Simulation summary

formula, system, method, remark, energy of adsorption before reaction (negative = favourable) [eV], overall reaction energy (isolated reactants to isolated products) [eV], reaction energy ΔE at the most favourable site found (isolated reactants to isolated products) [eV], E(adsorbed products) − E(separated reactants) [eV], desorption energy of the gas-phase product [eV]
α-cristobalite SiO₂(101) with 4.9 × 10¹⁴ OCH₃ cm⁻², "etch step (*O)3Si(OCH3) + HCl(g) → (*O)3SiCl + CH3OH(g) (HCl replacing OCH3), periodic slab with a lateral area of 1.63 nm²", HSE06-D3(BJ)//r2SCAN+rVV10, not checked against measurements, -0.33, 0.25, 0.16, -0.11, 0.35